At the r²SCAN+rVV10 level, the (010) facet of GeRb3Se3 in #15 shows a specific surface energy of 0.33 J/m².
At the DFT-r2SCAN level, the (10-17) surface of CaZr(BO3)2 in R-3 shows a specific surface energy of 0.88 J/m².
At the DFT-r2SCAN level, the (100) facet of Cu8In7S8SbSe8 in #5 shows a specific surface energy of 0.40 J/m².
According to DFT-r2SCAN, the (01-15) facet of Ga2Nd2Sb in #166 has a specific surface energy of 0.83 J/m².
At the DFT-r2SCAN level, the (121) surface of Li3W2N5 in I41 (remark: perhaps lowered by a distortion) shows a specific surface energy of 0.97 J/m².
According to DFT-r2SCAN, the (103) facet of AgMg2Rh in #123 has a specific surface energy of 1.22 J/m².
At the DFT-r2SCAN level, the (102) facet of Al4FeTc3 in #51 shows a specific surface energy of 1.95 J/m².
At the r²SCAN+U level, the (120) surface of MnSiO3 in P21/c shows a specific surface energy of 1.02 J/m².
At the DFT-r2SCAN level, the (112) facet of Al5Mn2Ti in #139 shows a specific surface energy of 1.74 J/m².
According to r²SCAN+rVV10, the (100) surface of Ca35ZrN12Te18 in P1 has a specific surface energy of 0.85 J/m².
At the DFT-r2SCAN level, the (001) surface of MnFe2Ge3 in Cmmm shows a specific surface energy of 1.29 J/m².
At the DFT-r2SCAN level, the (10-11) surface of SrPt3Al2 in P6/mmm shows a specific surface energy of 1.48 J/m².